{"compound": "ordered ZnS0.5Se0.5", "space_group": "P3m1, #156", "system": "uniaxially strained by -1.5% along [0001]", "method": "GGA-PBEsol", "strain-induced change in total energy [meV per atom]": 1.766, "uniaxial normal stress (compression negative) [GPa]": -1.726}
{"compound": "Al2YLaO6", "space_group": "I-42m, #121", "system": "-0.8% (001) biaxial strain", "method": "MACE-MPA-0 (machine-learned potential)", "strain-induced change in total energy [meV per atom]": 1.425, "average in-plane stress (σxx + σyy)/2 (tensile > 0) [GPa]": -2.682}
{"compound": "W2Nb2Se7Te", "space_group": "Cm, #8", "system": "+1.5% (100) biaxial strain", "method": "PBE+D3(BJ)", "strain-induced change in total energy [meV per atom]": 5.307, "average in-plane stress (σxx + σyy)/2 (tensile > 0) [GPa]": 2.838}
{"compound": "TiGeO4", "space_group": "P-421m", "system": "-2.25% biaxial strain in the (001) plane", "method": "r²SCAN", "strain-induced change in total energy [meV per atom]": 13.49, "average in-plane stress (σxx + σyy)/2 (tensile > 0) [GPa]": -9.597}
{"compound": "ordered Ge0.5Si0.5O2", "space_group": "C2221, #20", "system": "-0.5% (010) biaxial strain", "method": "MACE-MPA-0 (machine-learned potential)", "strain-induced change in total energy [meV per atom]": 0.102, "average in-plane stress (σxx + σyy)/2 (tensile > 0) [GPa]": -0.205}
{"compound": "CdPbO2", "system": "sheet, +2% biaxial strain in its plane", "method": "SevenNet-0+D3(BJ) (machine-learned potential)", "strain-induced change in total energy [meV per atom]": 5.538, "mean normal membrane stress (tension positive) [N/m]": 0.995}
{"compound": "GeSi13", "space_group": "R3m, #160", "system": "-2% (0001) biaxial strain", "method": "Tersoff (force field)", "strain-induced change in total energy [meV per atom]": 10.95, "average in-plane stress (σxx + σyy)/2 (tensile > 0) [GPa]": -4.433}
{"compound": "HfTiCN", "space_group": "R3m, #160", "system": "uniaxially strained by -0.5% along [11-20]", "method": "PET-MAD-S 1.6 (machine-learned potential)", "strain-induced change in total energy [meV per atom]": 0.417, "uniaxial normal stress (compression negative) [GPa]": -2.239}
{"compound": "Ti2CaBaO6", "space_group": "P4/mmm, #123", "system": "+3% (110) biaxial strain", "method": "rigid-ion Morse (force field)", "strain-induced change in total energy [meV per atom]": 22.37, "average in-plane stress (σxx + σyy)/2 (tensile > 0) [GPa]": 9.398}
{"compound": "4H-zinc selenide", "space_group": "P63mc, #186", "system": "under biaxial strain of +3.6% in the (0001) plane, other dimensions fixed", "method": "Stillinger-Weber (force field)", "strain-induced change in total energy [meV per atom]": 28.36, "average in-plane stress (σxx + σyy)/2 (tensile > 0) [GPa]": 5.423}
{"compound": "Mo6W", "space_group": "Fmmm, #69", "system": "under biaxial strain of +2.25% in the (001) plane, other dimensions fixed", "method": "PET-OMat-S (machine-learned potential)", "strain-induced change in total energy [meV per atom]": 27.22, "average in-plane stress (σxx + σyy)/2 (tensile > 0) [GPa]": 11.56}
{"compound": "β-indium monoselenide", "system": "under biaxial strain of +1.6% in the (0001) plane, other dimensions fixed", "method": "PBE+D3(BJ)", "strain-induced change in total energy [meV per atom]": 3.697, "average in-plane stress (σxx + σyy)/2 (tensile > 0) [GPa]": 1.230}
{"compound": "In8P7As", "space_group": "Fmm2", "system": "+2% biaxial strain in the (001) plane, other dimensions held", "method": "GFN1-xTB (tight binding)", "strain-induced change in total energy [meV per atom]": 8.997, "average in-plane stress (σxx + σyy)/2 (tensile > 0) [GPa]": 2.570}
{"compound": "MoWS2Se2", "space_group": "P-6m2, #187", "system": "under biaxial strain of +3% in the (0001) plane, other dimensions fixed", "method": "r2SCAN+rVV10", "strain-induced change in total energy [meV per atom]": 27.20, "average in-plane stress (σxx + σyy)/2 (tensile > 0) [GPa]": 7.175}
{"compound": "Ni2PCl", "space_group": "P-4m2, #115", "system": "-0.8% (110) biaxial strain", "method": "GGA-PBE", "strain-induced change in total energy [meV per atom]": 0.672, "average in-plane stress (σxx + σyy)/2 (tensile > 0) [GPa]": -0.819}
{"compound": "Cd8Se5Te3", "space_group": "P3m1", "system": "-3% biaxial strain in the (0001) plane, other dimensions held", "method": "Stillinger-Weber (force field)", "strain-induced change in total energy [meV per atom]": 19.74, "average in-plane stress (σxx + σyy)/2 (tensile > 0) [GPa]": -3.684}
{"compound": "SiCO4", "space_group": "P21, #4", "system": "+1.6% (010) biaxial strain", "method": "LDA", "strain-induced change in total energy [meV per atom]": 2.994, "average in-plane stress (σxx + σyy)/2 (tensile > 0) [GPa]": 3.003}
{"compound": "LuLaCO", "space_group": "R3m, #160", "system": "+3% axial strain along [0001] at fixed cross-section", "method": "r²SCAN", "strain-induced change in total energy [meV per atom]": 8.718, "uniaxial normal stress (compression negative) [GPa]": 5.902}
{"compound": "ScInN2", "space_group": "C2/m", "system": "+4.5% biaxial strain in the (001) plane", "method": "MACE-MPA-0 (machine-learned potential)", "strain-induced change in total energy [meV per atom]": 42.42, "average in-plane stress (σxx + σyy)/2 (tensile > 0) [GPa]": 11.15}
{"compound": "SnTiPbBaO6", "space_group": "F-43m, #216", "system": "uniaxially strained by +1.2% along [001]", "method": "PET-OMAD-S (machine-learned potential)", "strain-induced change in total energy [meV per atom]": 1.276, "uniaxial normal stress (compression negative) [GPa]": 2.579}
{"compound": "half-Heusler yttrium palladium bismuthide", "space_group": "F-43m, #216", "system": "uniaxially strained by +2% along [110]", "method": "PET-MAD-S 1.6 (machine-learned potential)", "strain-induced change in total energy [meV per atom]": 3.193, "uniaxial normal stress (compression negative) [GPa]": 2.025}
{"compound": "nordenskiöldine (CaB2SnO6)", "system": "-1% (10-10) biaxial strain", "method": "CHGNet 0.3.0 (machine-learned potential)", "strain-induced change in total energy [meV per atom]": 1.105, "average in-plane stress (σxx + σyy)/2 (tensile > 0) [GPa]": -1.562}
{"compound": "ordered WTe1.5S0.5", "system": "2D sheet, +3% equibiaxial in-plane strain", "method": "GGA-PBEsol", "strain-induced change in total energy [meV per atom]": 21.55, "mean normal membrane stress (tension positive) [N/m]": 3.376}
{"compound": "FeScGe", "space_group": "P-62m, #189", "system": "-0.5% (10-10) biaxial strain", "method": "PET-OMat-S (machine-learned potential)", "strain-induced change in total energy [meV per atom]": 0.466, "average in-plane stress (σxx + σyy)/2 (tensile > 0) [GPa]": -0.907}
{"compound": "HfLi5P3", "space_group": "C2/c, #15", "system": "-2.4% (001) biaxial strain", "method": "CHGNet 0.3.0+D3(BJ) (machine-learned potential)", "strain-induced change in total energy [meV per atom]": 4.068, "average in-plane stress (σxx + σyy)/2 (tensile > 0) [GPa]": -1.686}
{"compound": "Ni3GeSi2", "space_group": "Pmm2, #25", "system": "+1% (001) biaxial strain", "method": "MACE-MPA-0 (machine-learned potential)", "strain-induced change in total energy [meV per atom]": 1.968, "average in-plane stress (σxx + σyy)/2 (tensile > 0) [GPa]": 2.575}
{"compound": "Mo3WSe2Te6", "space_group": "P-6m2, #187", "system": "sheared by +2.25% between the [11-20] and [1-100] axes", "method": "rev-vdW-DF2", "strain-induced change in total energy [meV per atom]": 2.058, "tangential stress [GPa]": 1.218}
{"compound": "InGa2PBi2", "space_group": "I-4m2, #119", "system": "-3% (001) biaxial strain", "method": "GGA-PBEsol", "strain-induced change in total energy [meV per atom]": 11.52, "average in-plane stress (σxx + σyy)/2 (tensile > 0) [GPa]": -1.978}
{"compound": "Co3Pd2Ni2", "space_group": "R3m", "system": "+0.8% biaxial strain in the (0001) plane", "method": "EAM (force field)", "strain-induced change in total energy [meV per atom]": 1.424, "average in-plane stress (σxx + σyy)/2 (tensile > 0) [GPa]": 2.253}
{"compound": "Pt5Co2Mn3", "space_group": "P2/m, #10", "system": "sheared by +2.25% between the [001] and [010] axes", "method": "SevenNet-l3i5 (machine-learned potential)", "strain-induced change in total energy [meV per atom]": 1.698, "tangential stress [GPa]": 1.721}
{"compound": "ZnKP", "space_group": "P63/mmc, #194", "system": "-1% (0001) biaxial strain", "method": "PET-OMat-S+D3(BJ) (machine-learned potential)", "strain-induced change in total energy [meV per atom]": 2.302, "average in-plane stress (σxx + σyy)/2 (tensile > 0) [GPa]": -1.605}
{"compound": "PtTiSi", "space_group": "F-43m, #216", "system": "-1.6% (001) biaxial strain", "method": "SevenNet-0 (machine-learned potential)", "strain-induced change in total energy [meV per atom]": 3.303, "average in-plane stress (σxx + σyy)/2 (tensile > 0) [GPa]": -1.842}